Calculated properties

K2Se2 (P-62m) by hybrid DFT (HSE06) → theoretical VBM–CBM gap 1.68 eV